{"formula": "CaY3In4", "sg": "R-3m", "case": "(01-15) surface", "xc": "r2SCAN+rVV10", "surface energy [J/m²]": 1.10}
{"formula": "Hg3BeSe4", "sg": "I-42m", "case": "temperature: 300", "xc": "Boltzmann equation in the hybrid HSE06", "mean lattice thermal conductivity at 300 K by the Boltzmann equation in HSE06 [W/(m K)]": 1.03, "lattice thermal conductivity in its worst direction at 300 K by the Boltzmann equation in HSE06 [W/(m K)]": 0.98, "ratio of the best direction's lattice thermal conductivity to the worst's at 300 K by the Boltzmann equation in HSE06": 1.07, "mean width of the phonons, as a share of their frequency, at 300 K by the Boltzmann equation in HSE06 [%]": 5.79, "share of the lattice thermal conductivity that is tunnelling between modes at 300 K by the Boltzmann equation in HSE06 [%]": 10.94}
{"formula": "Mn3Pt7(310)", "sg": "C2/m", "xc": "r2SCAN", "surface energy [J/m²]": 1.85}
{"formula": "Hg2ReO5(20-1)", "sg": "P-1", "xc": "r2SCAN+rVV10", "surface energy [J/m²]": 0.40}
{"formula": "Sc5Al2O2(010)", "sg": "Imma", "xc": "r2SCAN", "surface energy [J/m²]": 1.02}
{"formula": "Pm3Er", "sg": "P63/mmc", "case": "(10-10) surface", "xc": "r2SCAN", "work function [eV]": 3.13}
{"formula": "BaTa2O6", "sg": "Fm-3m", "xc": "r2SCAN", "bulk modulus [GPa]": 216}
{"formula": "Hf5N4", "sg": "P-3m1", "xc": "r2SCAN", "phonon-limited resistivity at 300 K along the best direction [μΩ cm]": 26.86}
{"formula": "ThTc2Al10", "sg": "Cmcm", "xc": "r2SCAN", "net moment [μB per atom]": 0.00}
{"formula": "YTi2O5", "sg": "Pmmn", "xc": "r2SCAN", "density [g/cm³]": 4.32, "energy above competing phases [meV/atom]": 74, "cohesive energy [eV/atom]": 6.89}
{"formula": "Ga2Se5", "sg": "I4/m", "xc": "r2SCAN+rVV10", "density [g/cm³]": 5.21, "energy above competing phases [meV/atom]": 39, "cohesive energy [eV/atom]": 3.25}
{"formula": "CdMn2SnO6", "sg": "R3", "case": "(0001) surface", "xc": "r2SCAN", "surface energy [J/m²]": 0.83}